{"formula": "dibarium ferrite", "sg": "I-42m", "xc": "HSE06", "calculated smallest valence-to-conduction band separation at the same k-point [eV]": 3.20}
{"formula": "CsGaTe2", "sg": "C2/c", "xc": "HSE06", "calculated band gap [eV]": 2.3}
{"formula": "PtPS", "sg": "C2/c", "xc": "r²SCAN+rVV10", "energy released on O2 uptake [eV per molecule]": 5.41, "first-step O2 uptake by mass [%]": 15.5}
{"formula": "cesium hexachloroniobate(V)", "sg": "R-3", "xc": "r²SCAN+rVV10", "density [g/cm^3]": 3.23, "atomization energy per atom [eV per atom]": 3.78}